[PBEsol] Zr3GeO [Cmcm, No. 63], (100) surface, t_film = 7.0 Å: average DOS within approximately ±0.2 eV of the Fermi level = 0.752 states/eV per atom
[r2SCAN] ordered Cd0.2Zn0.8Te [I-4, No. 82], V_Zn[0] defect, 30-atom supercell: average nearest-neighbor outward relaxation at the defect site = -0.131 angstrom, maximum host-atom displacement = 0.156 angstrom